Computed values

RbCr3O5 (space group C2/m) by DFT (r2SCAN) → shear modulus G 74 GPa, E 185 GPa
CdBe2S3 (space group Cmc21), P on S's site by the study of a defect (r2SCAN+rVV10, against HSE06's band edges, with one trapped carrier's self-interaction removed) → ΔH_f of the defect at E_F = E_VBM + E_g/2 in its most favorable growth limit 0.78 eV